compound	symmetry	case	method	work function Φ [eV]
Zr6Ti2Re	No. 12	(310) face	r2SCAN	4.1
Zr2OsIrSb2	P-4m2	(112) surface	r2SCAN	4.0
Sc6RhN4	No. 139	(114) face	r2SCAN	2.7
AgSe	No. 166	(01-15) face	r2SCAN	5.3
ThSn4	No. 123	(112) face	r2SCAN	4.0
Hf3C2N	No. 71	(001) face	r2SCAN	3.0
NaTa2CN2	P-3m1	(01-13) surface	r2SCAN	2.6
HfCoAl2	No. 63	(130) face, no spin	r2SCAN	4.2
Mn3Ni5Sn4	No. 164	(0001) face	r2SCAN	4.4
ScAsS	No. 164	(0001) face	r2SCAN	5.4
GeIrTe	No. 198	(210) face	r²SCAN+rVV10	4.6
Na2Sr2N	P-3m1	(0001) surface	r2SCAN	2.6
Na4ScAs	No. 129	(110) face	r2SCAN	2.9
Nb4VC5	No. 87	(001) face	r2SCAN	3.8
Ba3Ir	No. 63	(010) face	r²SCAN+rVV10	2.7
Zr2Si3	I-4m2	(114) surface	r2SCAN	4.0
Cu3Ge5P6	No. 217	(100) face	r²SCAN+rVV10	4.9
Y2Cu3Zn14	No. 166	(10-11) face	r2SCAN	4.0
K2Cu3Se3	C2/m	(203) surface	r²SCAN+rVV10	3.9
hexagonal Mn5Si3	-	(10-10) face	r2SCAN	4.7
CaPt2Be2	I4/mmm	(103) surface	LDA	4.3
W2B3	R-3m	(10-14) surface	r²SCAN+rVV10	4.5
ThTc3C	No. 221	(210) face	r²SCAN+rVV10	3.8
AgZn3	No. 59	(001) face	r2SCAN	4.2